Within PBE, a (10-10) film of LiAg (about 8 Å thick) is found to have a work function of 3.39 eV.